r²SCAN+rVV10 predicts that tetragonal Bi3Ba6O2 (I4/mmm) has a magnetic moment of 0.00 μB/atom.

r²SCAN predicts that monoclinic PaCu2CsSe4 (P2/m) has a formation energy of -1.15 eV/atom.

r²SCAN gives triclinic Gd8Si4O19 (P1) (remark: the magnetic order is undecided) a magnetic moment of 0.23 μB/atom.

Measurements on ZrO2 (phase not stated) find a thermal conductivity of 1.98 W/(m K) (ceramic). Slack's formula on r²SCAN's elastic constants gives monoclinic zirconia (ZrO2) (P2_1/m) a lattice thermal conductivity at 300 K by Slack's formula of 2.1 W/(m K).

HSE gives rhombohedral Ca5Ba3Na2B6N12 (R-3m) a calculated least direct gap of 3.10 eV, a calculated band gap with spin-orbit coupling of 3.10 eV, a density of 3.41 g/cm³ and an energy above competing phases of 22 meV/atom.

r²SCAN gives tetragonal Ti31RhSc8N40 (P4/m) (spin polarisation off) a formation energy of -1.91 eV/atom.

r²SCAN+rVV10 gives MnP-type molybdenum monoarsenide (Pnma) a calculated band gap of 0.00 eV.

r²SCAN gives the (102) surface of Cu2BeSiS4 (I-42m) a surface energy of 0.59 J/m2.